First-principles data

According to r²SCAN, BaPt4Zn9 (space group I4/mcm) has a ΔH_f of -0.54 eV per atom.
According to r²SCAN, V2Zn2BaO8 (space group R-3) has a m_h (∥ ab) of 1.9 m0.
At the r²SCAN level, Hf2Fe3Pt (space group P63/mmc) shows a maximum integrated spin magnetization within an atomic sphere of 2.62 μB and an energy of the lowest competing magnetic order relative to the lowest altermagnetic order of -316 meV per magnetic atom.
At the r²SCAN+rVV10 level, Dy21Cs6S34Cl (space group C2/m) (remark: 4f levels left out) shows an energy above the hull (EAH) of 0.0 meV atom⁻¹ and a crystal density of 5.23 g cm⁻³.
At the r²SCAN level, CrCoNaSe3 (space group P2_1/m) shows an atomic volume of 20.9 Å^3/atom.
According to r²SCAN+rVV10, BiZrHfSb (space group P-3m1) has a mean net atomic charge of Hf from Bader analysis of 1.45 e, a mean net atomic charge of Zr from Bader analysis of 1.42 e, a mean net atomic charge of Bi from Bader analysis of -1.25 e and a mean net atomic charge of Sb from Bader analysis of -1.62 e.
According to r²SCAN+U, UK3F7 (space group I4_1/a) has a U atomic magnetic moment μ(U) of 1.65 μB.
At the r²SCAN shifted to the HSE06 gap level, ZnCdO2 (space group P3m1) shows a static refractive index n(0) of 2.17, a high-frequency dielectric constant of 4.71, a refractive index at a wavelength of 589 nm of 2.25, a birefringence Δn at long wavelengths of 0.054, a Δn(589 nm) of 0.220 and a threshold energy for direct absorption of 1 per micrometer of 1.49 eV.
At the r²SCAN level, CaPbTi2O6 (space group Amm2) shows a calcium electric field gradient (V_zz) of 2.12 ×10²¹ V/m², an EFG asymmetry parameter η at the Ca site of 0.33, a magnitude of the Ca quadrupole coupling constant of 2.10 MHz, a highest nuclear quadrupole resonance frequency of calcium of 0.444 MHz, a lead electric field gradient (V_zz) of -17.8 ×10²¹ V/m² and an EFG asymmetry parameter η at the Pb site of 0.94.
At the r²SCAN level, In3PtRh2Mg3 (space group P-62m) shows an atomic volume of 17.7 Å^3/atom.
At the r²SCAN level, GeSi (space group Pmma) shows an atomic volume of 21.4 Å^3/atom.
At the r²SCAN level, Al5CuLa (space group P4/mmm) shows a mean ε2 over 800–2500 nm (interband only, no Drude term) of 37.